Calculated properties

At the PBE+D3(BJ) level, Bi<sub>2</sub>InS<sub>2</sub>SbTe<sub>4</sub> [Pm] (remark: doubtful) shows an electron effective mass of 0.13 m_e.
According to r²SCAN, a two-dimensional (2D) nanosheet of BN [Fmm2] (3 ML) has an electron effective mass of 0.42 m_e.
At the LDA level, a two-dimensional (2D) nanosheet of ordered Hf<sub>0.8</sub>Zr<sub>0.2</sub>Se<sub>2</sub> [C2/m] (number of layers: 1) (remark: doubtful) shows an electron effective mass of 0.36 m_e.
According to r2SCAN+D3(BJ), ordered InAl<sub>0.5</sub>Ga<sub>0.5</sub>O<sub>3</sub> [R3] has an electron effective mass of 0.26 m_e.